First-principles data

Task: estimate the rev-vdW-DF2 result for atomic H coadsorbed with 5.9 preadsorbed CH3 per nm² on Ru(0001) (1.02 nm² surface supercell).
Answer: d_min(H–Ru), adsorbate H to surface Ru 1.84 angstrom